Calculations on TiO₂ in its rutile form ((111) thin film, +3% in-plane biaxial strain, Cc symmetry) with r²SCAN+rVV10 (remark: not checked against measurements) yield an O-projected weight of the valence band edge of 0.96, a fraction of Ti character at the bottom of the conduction band of 0.95 and a fraction of O character at the bottom of the conduction band of 0.05.